Within DFT-PBE, cuprous aluminate in #156 is found to have an energy of formation of -1.63 eV per atom.
LuCu2Li in Fm-3m was studied in DFT-PBEsol, where its density of states within about 0.2 eV of the Fermi level equals 0.675 states/eV per atom, its mean Fermi velocity equals 5.437 10⁵ m/s, its shear modulus (Hill average) equals 3.08 GPa, its Young's modulus (Hill average) equals 9.12 GPa, its elastic constant C11 equals 79.00 GPa and its elastic constant C12 equals 65.13 GPa.